First-principles data

crystal & system & theory & remark & common logarithm of that cell's permeation coefficient in mol/(m s Pa) for a dilute gas at 200 °C & common logarithm of that cell's permeation coefficient in mol/(m s Pa) for a dilute gas at 400 °C & common logarithm of that cell's permeation coefficient in mol/(m s Pa) for a dilute gas at 900 °C \\
\hline
amorphous SiO2 of low density & one CO2 molecule, at one cell's bottleneck, in a ring of 9 Si and 9 O atoms, centred 2.81 Å from the nearest atom of the undisturbed glass, closest contact O to O 2.72 Å & transition-state theory on r²SCAN+rVV10 & not checked against measurements; the glass is a bond-switching model; uncertain by an order of magnitude or more; a real film may be far more permeable & -12.5 & -13.1 & -13.7 \\